Simulation summary

According to G0W0@ωB97X-D3(BJ)//ωB97X-D3(BJ), gaseous WCl5(NEtMe) (name: pentachloro(ethylmethylamido)tungsten) (remark: not checked against measurements) has a binding energy of occupied level 1 counted down from the HOMO, degenerate levels counted once of 9.9 eV, a binding energy of occupied level 2 counted down from the HOMO, degenerate levels counted once of 10.6 eV, a binding energy of occupied level 3 counted down from the HOMO, degenerate levels counted once of 11.2 eV, a binding energy of occupied level 4 counted down from the HOMO, degenerate levels counted once of 11.3 eV, a binding energy of occupied level 5 counted down from the HOMO, degenerate levels counted once of 12.4 eV and a binding energy of occupied level 6 counted down from the HOMO, degenerate levels counted once of 12.8 eV.
At the TASK on r2SCAN geometries level, GaN (space group P6_3mc) doped with 6.1×10²⁰ cm⁻³ of Cl replacing 1.39% of the N atoms (periodic array of neutral dopants, at the undoped r2SCAN lattice, no spin-orbit coupling) (remark: not checked against measurements) shows a cell volume times rms matrix element of the dopant potential between conduction states separated by 0.40 Å⁻¹ and lying 0.65 eV from the band edge of 160 eV Å³.
According to HSE06 on r2SCAN geometries, a Ga atom (bonded to 4 O; 3.37 Å from the defect) at interstitial H (charge -1; as a hydroxyl; nearest metals Zn at 2.5 Å, Zn at 2.6 Å, Ga at 2.7 Å, Zn at 2.7 Å and Ga at 2.7 Å) in amorphous Ga-Zn oxide (Ga:Zn = 1:2) (remark: such values missed their lab check; a learned potential made the glass; metals trap two of the electrons, and in HSE06 such forms are almost never as stable as charge +1; includes a lasting rearrangement of the glass) has a ⁷¹Ga quadrupolar coupling constant C_Q of -10.4 MHz.
At the r2SCAN with HSE06 band edges level, La-site Cu (Cu_La) in A-lanthana (remark: such peaks were too low in GaN; this method missed its lab check on levels) shows a free-to-bound emission peak (radiative electron capture, initial q = -1) of 0.91 eV.
According to HSE06, Zn-site Cu (Cu_Zn) in MgZn₇Se₈ (F4̄3m) (an ordered alloy, on the 4b site with 4 Se neighbours at a mean 2.47 Å) (remark: this method missed its lab check on levels) has a free-to-bound emission linewidth at 300 K (electron capture in charge state 0) of 0.25 eV.
At the collision-limit rate theory on r2SCAN-D4//ωB97X-D3(BJ) level, the gas-phase insertion Ta(CH3)3Cl2 + SiCl2 → Ta(SiCl3)(CH3)3Cl (remark: the same calculation in ωB97M-V missed its lab check on rates; no saddle was found, and the real rate may be far lower; may be far slower at low pressure) shows a log10 k∞ at 100 °C (upper limit, k∞ in cm³ molecule⁻¹ s⁻¹) of -9.6, a log10 k∞ at 200 °C (upper limit, k∞ in cm³ molecule⁻¹ s⁻¹) of -9.5, a log10 k∞ at 300 °C (upper limit, k∞ in cm³ molecule⁻¹ s⁻¹) of -9.5 and a log10 k∞ at 400 °C (upper limit, k∞ in cm³ molecule⁻¹ s⁻¹) of -9.5.
According to LAK on r2SCAN geometries, rutile GeO₂ (P42/mnm) doped with Hf on 2.08% of the Ge sites (7.5×10²⁰ cm⁻³) (periodic array of neutral dopants, at the undoped r2SCAN lattice, no spin-orbit coupling) (remark: not checked against measurements) has a calculated bandgap of the undoped material of 2.869 eV and a calculated bandgap from the top of the filled bands to the bottom of the empty bands in the doped cell, on the sampled k-mesh of 2.979 eV.
At the r2SCAN+rVV10 level, (111)-oriented polar orthorhombic Hf₀.₅Zr₀.₅O₂ (space group Pca2_1) between short-circuited (0001)-oriented ruthenium electrodes (6 cation planes thick, ordered alloy, hcp Ru strained to fit the film, abrupt single-domain model, polarization counted from cubic fluorite, with Al in place of the metal of the electrode's first plane at its top interface, polarized away from the top interface, planes counted from the interface that the polarization points away from) (remark: not checked against measurements) shows a local density of states at the Fermi energy in cation plane 1 of 0.048 per eV per cation, a local density of states at the Fermi energy in cation plane 2 of 0.0025 per eV per cation, a local density of states at the Fermi energy in cation plane 3 of 0.00017 per eV per cation, a local density of states at the Fermi energy in cation plane 4 of 0.00037 per eV per cation, a local density of states at the Fermi energy in cation plane 5 of 0.0065 per eV per cation and a local density of states at the Fermi energy in cation plane 6 of 0.13 per eV per cation.